Computed values

compound  theory  remark  log10 of the reverse rate constant in s⁻¹ at 300 °C, per site at unit coverages
the reaction TiBr3* → TiBr2* + Br* on Si-terminated C49-TiSi2(021) (axes a < c < b)  harmonic transition-state theory on rev-vdW-DF2  this method missed its lab check on barriers  6.4
SiH(CH3)2* dissociation to Si(CH3)2* + H* at the (0001) surface of ruthenium  harmonic transition-state theory on optB88-vdW//rev-vdW-DF2  the same calculation in rev-vdW-DF2 missed its lab check on barriers  12.5